Computed values

r²SCAN+D3(BJ) run on Hf3NbS8 (P-3m1), P substituting for S (site 3 of 4), 1 in 24 finished: a = 3.567 Å, length of lattice vector c = 23.34 Å, ⟨d⟩ from the doped site to its 3 NNs = 2.541 Å, ΔV/V (per-atom volumes) = -0.758 %
r2SCAN run on Ca2PtAu (Fm-3m, no. 225) finished: a = 7.071 Å